Computed values

Compound, Case, Theory, Remark, Result
InGaZnO4 (R3m) with Lu on 6.25% of the Ga sites (7.7×10²⁰ cm⁻³), "crystal with Ga and Zn in separate layers, periodic array of neutral dopants, at the undoped r2SCAN lattice, no spin-orbit coupling", TASK on r2SCAN geometries, not checked against measurements, "dopant scattering strength for electrons 1.09 eV from the band edge at scattering vector 0.60 Å⁻¹, as rms matrix element times cell volume 49 eV Å³"
InGaZnO4 (R3m) with Y on 11.1% of the Ga sites (1.4×10²¹ cm⁻³), "crystal with Ga and Zn in separate layers, periodic array of neutral dopants, at the undoped r2SCAN lattice, no spin-orbit coupling", TASK on r2SCAN geometries, not checked against measurements, "dopant scattering strength for electrons 1.51 eV from the band edge at scattering vector 0.73 Å⁻¹, as rms matrix element times cell volume 60 eV Å³"
"Te-doped AlAs (F-43m, 6.8×10²⁰ cm⁻³, 3.12% of As sites substituted)", "periodic array of neutral dopants, at the undoped r2SCAN lattice, no spin-orbit coupling", TASK on r2SCAN geometries, not checked against measurements, "dopant scattering strength for electrons 0.00 eV from the band edge at scattering vector 1.11 Å⁻¹, as rms matrix element times cell volume 97 eV Å³"
"Sb-doped GaAs (F-43m, 3.4×10²⁰ cm⁻³, 1.56% of As sites substituted)", "periodic array of neutral dopants, at the undoped r2SCAN lattice, no spin-orbit coupling", LAK on r2SCAN geometries, not checked against measurements, "dopant scattering strength for electrons 0.43 eV from the band edge at scattering vector 0.96 Å⁻¹, as rms matrix element times cell volume 44 eV Å³"
Pmc21 MgZnO2 doped with 2.6×10^21 cm^-3 Cl on O sites (6.25% substitution), "ordered alloy, periodic array of neutral dopants, site beside 2 Mg and 2 Zn, at the undoped r2SCAN lattice, site symmetry m, no spin-orbit coupling", TASK on r2SCAN geometries, "not checked against measurements; another form is close in energy, and other methods may prefer it", "dopant scattering strength for electrons 1.88 eV from the band edge at scattering vector 0.96 Å⁻¹, as rms matrix element times cell volume 26 eV Å³"
"hexagonal wurtzite CdS (P6₃mc) containing 2.8×10²⁰ I per cm³ on S sites, 1.39% of them", "periodic array of neutral dopants, at the undoped r2SCAN+rVV10 lattice, no spin-orbit coupling", DFT-r2SCAN, not checked against measurements, "dopant scattering strength for electrons 0.46 eV from the band edge at scattering vector 0.31 Å⁻¹, as rms matrix element times cell volume 110 eV Å³"
InGaZnO4 (R3m) doped with tungsten to 4.9×10²⁰ atoms/cm³ (4% of the indium sites), "crystal with Ga and Zn in separate layers, periodic array of neutral dopants, at the undoped r2SCAN lattice, site symmetry 3m, no spin-orbit coupling", TASK on r2SCAN geometries, "not checked against measurements; dopant states pin the Fermi level, so the carrier count is an estimate", "dopant scattering strength for electrons 0.80 eV from the band edge at scattering vector 0.50 Å⁻¹, as rms matrix element times cell volume 79 eV Å³"
"Se-doped BAs (F-43m, 5.7×10²⁰ cm⁻³, 1.56% of As sites substituted)", "periodic array of neutral dopants, at the undoped r2SCAN lattice, no spin-orbit coupling", LAK on r2SCAN geometries, not checked against measurements, "dopant scattering strength for electrons 0.01 eV from the band edge at scattering vector 0.66 Å⁻¹, as rms matrix element times cell volume 5 eV Å³"
4H-SiC (P63mc) with Pb on 2.78% of the Si sites (1.3×10²¹ cm⁻³), "periodic array of neutral dopants, site beside 4 C (hexagonal), at the undoped r2SCAN lattice, site symmetry 3m, no spin-orbit coupling", LAK on r2SCAN geometries, "not checked against measurements; another form is close in energy, and other methods may prefer it", "dopant scattering strength for electrons 0.40 eV from the band edge at scattering vector 0.79 Å⁻¹, as rms matrix element times cell volume 17 eV Å³"
"heavily aluminum-doped ZnSe (F-43m, 1.4×10²¹ dopant atoms/cm³ on 6.25% of the zinc sites)", "periodic array of neutral dopants, at the undoped r2SCAN lattice, no spin-orbit coupling", DFT-r2SCAN, not checked against measurements, "dopant scattering strength for electrons 1.25 eV from the band edge at scattering vector 1.11 Å⁻¹, as rms matrix element times cell volume 8 eV Å³"
"P-substituted beta-Ga2O3 (C2/m, Ga-site fraction 1.67%, dopant concentration 6.3×10²⁰ cm⁻³)", "periodic array of neutral dopants, site beside 4 O, at the undoped r2SCAN lattice, site symmetry m, no spin-orbit coupling", DFT-r2SCAN, not checked against measurements, "dopant scattering strength for electrons 0.92 eV from the band edge at scattering vector 0.56 Å⁻¹, as rms matrix element times cell volume 11 eV Å³"
"2H-MoTe2:I (P63/mmc, [I] = 2.6×10²⁰ cm⁻³, 1% of Te sites)", "bulk layered crystal, periodic array of neutral dopants, at the undoped r2SCAN+rVV10 lattice, no spin-orbit coupling", r2SCAN on r2SCAN+rVV10 geometries, not checked against measurements, "dopant scattering strength for electrons 0.00 eV from the band edge at scattering vector 0.71 Å⁻¹, as rms matrix element times cell volume 27 eV Å³"
GaN (space group P63mc) with 1.39% Bi occupancy of the N sites (6.1×10²⁰ Bi atoms per cm³), "periodic array of neutral dopants, at the undoped r2SCAN lattice, no spin-orbit coupling", DFT-r2SCAN, not checked against measurements, "dopant scattering strength for electrons 0.65 eV from the band edge at scattering vector 0.40 Å⁻¹, as rms matrix element times cell volume 60 eV Å³"
"zinc-blende SiC (3C, F-43m) with 6.25% Se substitution on the C sublattice (3.0×10²¹ dopants/cm³)", "periodic array of neutral dopants, at the undoped r2SCAN lattice, no spin-orbit coupling", TASK on r2SCAN geometries, not checked against measurements, "dopant scattering strength for electrons 0.00 eV from the band edge at scattering vector 1.44 Å⁻¹, as rms matrix element times cell volume 170 eV Å³"
InGaZnO4 (R3m) with Mn on 11.1% of the In sites (1.4×10²¹ cm⁻³), "crystal with Ga and Zn in separate layers, periodic array of neutral dopants, at the undoped r2SCAN lattice, no spin-orbit coupling", LAK on r2SCAN geometries, not checked against measurements, "dopant scattering strength for electrons 1.51 eV from the band edge at scattering vector 0.73 Å⁻¹, as rms matrix element times cell volume 27 eV Å³"
cubic SrTiO3 (Pm-3m) with W on 12.5% of the Ti sites (2.1×10²¹ cm⁻³), "periodic array of neutral dopants, at the undoped r2SCAN lattice, no spin-orbit coupling", HSE06 on r2SCAN geometries, not checked against measurements, "dopant scattering strength for electrons 0.09 eV from the band edge at scattering vector 0.80 Å⁻¹, as rms matrix element times cell volume 140 eV Å³"
F-doped rutile GeO2 (P42/mnm) with 3.12% of the O sites substituted (2.2×10²¹ cm⁻³), "periodic array of neutral dopants, at the undoped r2SCAN lattice, no spin-orbit coupling", HSE06 on r2SCAN geometries, not checked against measurements, "dopant scattering strength for electrons 1.89 eV from the band edge at scattering vector 0.90 Å⁻¹, as rms matrix element times cell volume 37 eV Å³"
ZnO (space group P63mc) with 1.39% Y occupancy of the Zn sites (5.9×10²⁰ Y atoms per cm³), "periodic array of neutral dopants, at the undoped r2SCAN lattice, no spin-orbit coupling", TASK on r2SCAN geometries, not checked against measurements, "dopant scattering strength for electrons 0.54 eV from the band edge at scattering vector 0.40 Å⁻¹, as rms matrix element times cell volume 42 eV Å³"
"zinc-blende SiC (3C, F-43m) with 3.12% Se substitution on the C sublattice (1.5×10²¹ dopants/cm³)", "periodic array of neutral dopants, at the undoped r2SCAN lattice, no spin-orbit coupling", TASK on r2SCAN geometries, not checked against measurements, "dopant scattering strength for electrons 0.00 eV from the band edge at scattering vector 1.44 Å⁻¹, as rms matrix element times cell volume 170 eV Å³"
"Al-doped CdTe (F-43m, 9.0×10²⁰ cm⁻³, 6.25% of Cd sites substituted)", "periodic array of neutral dopants, at the undoped r2SCAN+rVV10 lattice, no spin-orbit coupling", HSE06 on r2SCAN geometries, not checked against measurements, "dopant scattering strength for electrons 1.06 eV from the band edge at scattering vector 0.96 Å⁻¹, as rms matrix element times cell volume 48 eV Å³"
InGaZnO4 (R3m) doped with lanthanum to 7.7×10²⁰ atoms/cm³ (6.25% of the zinc sites), "crystal with Ga and Zn in separate layers, periodic array of neutral dopants, at the undoped r2SCAN lattice, no spin-orbit coupling", TASK on r2SCAN geometries, not checked against measurements, "dopant scattering strength for electrons 1.09 eV from the band edge at scattering vector 0.60 Å⁻¹, as rms matrix element times cell volume 16 eV Å³"
β-Ga2O3 (C2/m) with substitutional Y_Ga at a concentration of 3.2×10²¹ cm⁻³ (8.33% of Ga sites), "periodic array of neutral dopants, site beside 6 O, at the undoped r2SCAN lattice, no spin-orbit coupling", LAK on r2SCAN geometries, not checked against measurements, "dopant scattering strength for electrons 1.74 eV from the band edge at scattering vector 0.87 Å⁻¹, as rms matrix element times cell volume 25 eV Å³"
MgZnO2 (Pmc21) with Ce on 12.5% of the Zn sites (2.6×10²¹ cm⁻³), "ordered alloy, periodic array of neutral dopants, at the undoped r2SCAN lattice, no spin-orbit coupling", HSE06 on r2SCAN geometries, not checked against measurements, "dopant scattering strength for electrons 1.88 eV from the band edge at scattering vector 0.96 Å⁻¹, as rms matrix element times cell volume 17 eV Å³"
"heavily selenium-doped BAs (F-43m, 1.1×10²¹ dopant atoms/cm³ on 3.12% of the arsenic sites)", "periodic array of neutral dopants, at the undoped r2SCAN lattice, no spin-orbit coupling", HSE06 on r2SCAN geometries, not checked against measurements, "dopant scattering strength for electrons 0.01 eV from the band edge at scattering vector 0.66 Å⁻¹, as rms matrix element times cell volume 6 eV Å³"
cubic SrTiO3 (Pm-3m) with Y/(Y+Sr) = 6.25% (1.0×10²¹ cm⁻³), "periodic array of neutral dopants, at the undoped r2SCAN lattice, no spin-orbit coupling", DFT-r2SCAN, not checked against measurements; forms that distort the whole host were lower, "dopant scattering strength for electrons 0.09 eV from the band edge at scattering vector 0.80 Å⁻¹, as rms matrix element times cell volume 5 eV Å³"
"Si-substituted InN (P63mc, In-site dopant fraction 6.25%, dopant concentration 2.0×10²¹ cm⁻³)", "periodic array of neutral dopants, at the undoped r2SCAN lattice, no spin-orbit coupling", TASK on r2SCAN geometries, not checked against measurements, "dopant scattering strength for electrons 1.44 eV from the band edge at scattering vector 0.55 Å⁻¹, as rms matrix element times cell volume 36 eV Å³"
Pmc21 MgZnO2 doped with 1.3×10^21 cm^-3 F on O sites (3.12% substitution), "ordered alloy, periodic array of neutral dopants, site beside 2 Mg and 2 Zn, at the undoped r2SCAN lattice, site symmetry m, no spin-orbit coupling", DFT-r2SCAN, "not checked against measurements; another form is close in energy, and other methods may prefer it", "dopant scattering strength for electrons 1.26 eV from the band edge at scattering vector 0.74 Å⁻¹, as rms matrix element times cell volume 39 eV Å³"
"B-substituted GaN (P63mc, Ga-site dopant fraction 2.78%, dopant concentration 1.2×10²¹ cm⁻³)", "periodic array of neutral dopants, at the undoped r2SCAN lattice, no spin-orbit coupling", HSE06 on r2SCAN geometries, not checked against measurements, "dopant scattering strength for electrons 1.21 eV from the band edge at scattering vector 0.61 Å⁻¹, as rms matrix element times cell volume 45 eV Å³"
"heavily carbon-doped BAs (F-43m, 1.1×10²¹ dopant atoms/cm³ on 3.12% of the boron sites)", "periodic array of neutral dopants, at the undoped r2SCAN lattice, no spin-orbit coupling", TASK on r2SCAN geometries, not checked against measurements; its carriers are neither clearly free nor bound, "dopant scattering strength for electrons 0.01 eV from the band edge at scattering vector 0.66 Å⁻¹, as rms matrix element times cell volume 65 eV Å³"
"O-doped SiGe (F-43m, 7.3×10²⁰ cm⁻³, 3.12% of Ge sites substituted)", "ordered alloy, periodic array of neutral dopants, at the undoped r2SCAN lattice, site symmetry mm2, no spin-orbit coupling", HSE06 on r2SCAN geometries, not checked against measurements, "dopant scattering strength for electrons 0.04 eV from the band edge at scattering vector 0.57 Å⁻¹, as rms matrix element times cell volume 12 eV Å³"
"hydrogen-doped α-Ga2O3, R-3c, with H substituting for 1.04% of the O atoms (6.5×10²⁰ /cm³)", "periodic array of neutral dopants, at the undoped r2SCAN lattice, no spin-orbit coupling", TASK on r2SCAN geometries, not checked against measurements, "dopant scattering strength for electrons 1.04 eV from the band edge at scattering vector 0.59 Å⁻¹, as rms matrix element times cell volume 220 eV Å³"
"Te-doped InSb (F-43m, 4.5×10²⁰ cm⁻³, 3.12% of Sb sites substituted)", "periodic array of neutral dopants, at the undoped r2SCAN+rVV10 lattice, no spin-orbit coupling", DFT-r2SCAN, not checked against measurements, "dopant scattering strength for electrons 0.74 eV from the band edge at scattering vector 0.83 Å⁻¹, as rms matrix element times cell volume 58 eV Å³"